Simulation summary

Within ωB97M-V//ωB97X-D3(BJ), the gas-phase dissociative ionization e⁻ + TiCpF2 → TiCpF⁺ + F + 2 e⁻ (remark: not checked against measurements) is found to have an Eth (thermochemical, 0 K) of 12.53 eV.